Computed values

| Formula | Symmetry | Functional | Remark | Formation energy [eV per atom] |
|---|---|---|---|---|
| Y2PdInSi4 | P4/mmm, No. 123 | DFT (PBE) | - | -0.4 |
| La2Pd3IrGa4 | P4mm, No. 99 | DFT (PBE) | - | -0.8 |
| CoRu3Si8 | Pmmm, No. 47 | DFT (PBEsol) | - | -0.4 |
| MoPtTe4 | P-3m1, No. 164 | DFT (PBEsol) | - | -0.2 |
| Na2Mn2PAs | P4mm | DFT (PBEsol) | - | -0.4 |
| NdLa | R-3m | DFT (PBE) | - | 0.0 |
| In2Ga3AlAs6 | P3m1 | DFT (PBE) | - | -0.3 |
| RuCoIrSi6 | Imm2, No. 44 | DFT (LDA) | doubtful: it includes the strain energy of another functional's geometry | -0.5 |
| Ge2SSe3 | C2, No. 5 | PBE+D3 | doubtful: it includes the strain energy of another functional's geometry | -0.3 |
| Ge9Si | R3m | PET-MAD-S 1.6 (machine-learned potential) | - | 0.0 |
| HfSnSe4 | Cmmm | PET-OMat-S (machine-learned potential) | - | -0.7 |
| Rb2AuMnCl6 | P-3m1, No. 164 | DFT (PBE) | - | -1.2 |
| Hf2SSeTe2 | C2/m, No. 12 | SevenNet-0 (machine-learned potential) | - | -1.1 |
| Ag2Ga3Al3 | P-4m2, No. 115 | WC | doubtful: it includes the strain energy of another functional's geometry | 0.0 |
| Pb2NbSnO6 | I4/m, No. 87 | DFT (r2SCAN) | - | -1.9 |
| In2GaSb3 | Imm2, No. 44 | DFT (PBE) | doubtful: it includes the strain energy of another functional's geometry | -0.1 |